Simulation summary

Compound & Space group & System & Method & Remark & Result \\
\hline
orthorhombic Ti$_{2}$MoAl$_{3}$ & Cmmm, #65 & - & r2SCAN & - & formation energy from the elements -0.4 eV/atom \\
SrPdCuGe2 & I-4m2 & - & PBEsol & - & calculated energy band gap 0.0 eV \\
triclinic Ga$_{2}$Sn$_{4}$BiAs & P1, #1 & - & HSE06 & doubtful: it includes the strain energy of another functional's geometry & energy relative to the I-4 ordering 9.932 meV/atom \\
Rb4HfSe4 & I-42m & +2.25% biaxial strain in the (001) plane, other dimensions held & r2SCAN & - & ΔE vs. the undeformed cell 3.778 meV/atom; average in-plane stress (tensile positive) 0.541 GPa \\
triclinic C$_{20}$H$_{24}$N$_{4}$O$_{10}$ & P-1, #2 & at 1.5 GPa & CAM-B3LYP & - & calculated energy band gap 5.9 eV \\
trigonal Ta$_{2}$MoSe$_{4}$Te$_{2}$ & P3m1, #156 & +4.5% biaxial strain in the (0001) plane & HSE06 & - & electronic DOS in a window of about ±0.2 eV centered on the Fermi energy 0.586 states/eV per atom \\
orthorhombic LiAu$_{4}$ & Immm, #71 & - & PBEsol & - & electronic DOS in a window of about ±0.2 eV centered on the Fermi energy 0.281 states/eV per atom; G$_{H}$ 28.89 GPa; isotropic Young's modulus in the Voigt–Reuss–Hill (VRH) scheme 80.83 GPa; isotropic Poisson ratio (VRH) 0.399; longitudinal wave speed c$_{L}$ in a polycrystal 3.262 km/s; polycrystalline transverse sound velocity 1.338 km/s \\
tetragonal Sc$_{4}$Si$_{2}$N & I4/mmm, #139 & - & PET-OMat-S (machine-learned potential) & - & K$_{0}$ 98 GPa \\